Computed values

We ran r2SCAN meta-GGA on tetragonal La<sub>2</sub>Au<sub>3</sub>Al<sub>4</sub>Ge (P-4m2) and found that its calculated bandgap is 0.00 eV.
We ran r2SCAN+rVV10 on monoclinic CeS<sub>2</sub>Cl<sub>2</sub> (C2/m) and found that its Cl-site V<sub>zz</sub> is -3.48 ×10²¹ V/m², its EFG asymmetry parameter η at the Cl site is 0.92, its Cl NQCC (absolute value) is 6.88 MHz and its highest nuclear quadrupole resonance frequency of chlorine is 3.89 MHz.
When monoclinic LiHo<sub>3</sub>Ge<sub>2</sub>O<sub>8</sub>F<sub>2</sub> (C2/c) is calculated with r2SCAN meta-GGA, the elastic constant C<sub>11</sub> is 191 GPa, the elastic constant C<sub>12</sub> is 72.3 GPa, the elastic constant C<sub>13</sub> is 65.0 GPa, the elastic constant C<sub>22</sub> is 208 GPa, the elastic constant C<sub>23</sub> is 66.6 GPa and the elastic constant C<sub>33</sub> is 188 GPa.
When tetragonal MgVCo<sub>2</sub> (P4/mmm) is calculated with r2SCAN meta-GGA, the imaginary part of the dielectric constant due to interband transitions at 0.5 eV is 21, the imaginary part of the dielectric constant due to interband transitions at 0.75 eV is 26, the imaginary part of the dielectric constant due to interband transitions at 1 eV is 25, the imaginary part of the dielectric constant due to interband transitions at 1.25 eV is 23, the imaginary part of the dielectric constant due to interband transitions at 1.5 eV is 29 and the imaginary part of the dielectric constant due to interband transitions at 2 eV is 33.